DFT results

Within PBEsol ΔSCF on r2SCAN geometries, a B–Na defect pair (B_Si–Na_i) in alpha-quartz SiO2 (P3_221) (charge 0, atom: O with 1 B at 1.51 Å, 1 Si at 1.60 Å and 1 Na at 2.20 Å, 1.5 Å from the defect) (remark: such values missed their lab check) is found to have an O 1s BE shift vs. pristine crystal of -0.81 eV.